formula  symmetry  case  method  remark  result  experimental value
(010)-oriented δ-ZnCl2 surface  -  d_slab = 11.7 Å  HSE06@PBE  -  E_vac − E_CBM 3.49 eV  -
orthorhombic ordered Ge1.5Si1.5N4  Imm2  -  DFT (LDA)  -  orientationally averaged effective hole mass (harmonic average) 0.737 m_e  -
Janus PtSSe  P3m1  -  DFT (LDA)  doubtful  density of electronic states g(E) within roughly 0.2 eV on either side of the Fermi level 0.172 states/eV per atom  -
Zr2N  P42/mnm  C substituting for N, 1 in 8  DFT (PBEsol)  -  density of electronic states g(E) within roughly 0.4 eV on either side of the Fermi level 0.545 states/eV per atom  -
Cs4Sn3PbI12  I4/m  -  HSE06+D3(BJ)  -  calculated E_gap 1.37 eV  -
rhombohedral In2Al3As4Sb  R3m  -  PET-MAD-S 1.6 (machine-learned potential)  -  average volume per atom 26.3 Å^3/atom  -
(10-10)-oriented L11 PtCu surface  R-3m  d_slab = 3.9 Å  DFT (PBE)  -  work function Φ 5.25 eV  -
orthorhombic ordered WGe0.5Si1.5  Amm2  -  DFT (PBEsol)  without LO-TO splitting  highest Γ-point phonon frequency 421 cm^-1  -
SnO  -  two-dimensional crystal  PBE+D3(BJ)  -  valence band maximum below the vacuum level 5.43 eV  -
In4P3As  Cm  -  DFT (PBEsol)  -  orientationally averaged effective hole mass (harmonic average) 0.094 m_e; Hill shear modulus 30.65 GPa; VRH-averaged elastic modulus E 79.43 GPa; ν_VRH 0.296; H_V (empirical estimate) 4.628 GPa  -
PdTe2  -  (10-10) film, about 10 Å thick  DFT (PBEsol)  -  unit-cell parameter a 4.035 Å; b lattice parameter 5.088 Å; average distance from each atom to its closest neighbor 2.638 Å; thickness d from the bottommost to the topmost atom 9.075 Å  -
Fe12SnPbBi2  P-6m2  -  DFT (r2SCAN)  -  magnetization M 1.98 Bohr magnetons per atom  -
(100)-oriented tetragonal YTaGa6 surface  I4mm  d_slab = 6.0 Å  DFT (PBE)  -  average distance from each atom to its closest neighbor 2.800 Å; film thickness measured between the outermost atomic centers 4.615 Å; minimum distance between any two atoms 2.653 Å  -
monoclinic Sb2STe2  C2/m  Bi at the Te position (Bi_Te) (2-fold site), 25% Bi-doped  PBEsol+D3  -  density of electronic states g(E) within roughly 0.4 eV on either side of the Fermi level 0.204 states/eV per atom  -
rhombohedral SnSb2Se2Te2  R3m  In at the Sn position (In_Sn), 1/4 substitution  DFT (r2SCAN)  doubtful: it includes the strain energy of another functional's geometry  energy of substitution -0.11 eV  -
(110)-oriented chalcopyrite ZnGeP2 surface  -  d_slab = 9.7 Å  optB86b-vdW  -  E_vac − E_CBM 4.73 eV  ZnGeP2 (I-42d): electron affinity = 3.58 eV